First-principles data

Formula; Symmetry; Theory; Remark; Energy of mixing ΔE_mix (reference states: Ti₂Ta₂Mo and Ti₂Ta₂Cr, both in space group C2/m) [meV per atom]
Ti4Ta4CrMo; P-1; DFT (LDA); doubtful: it includes the strain energy of another functional's geometry; 6.040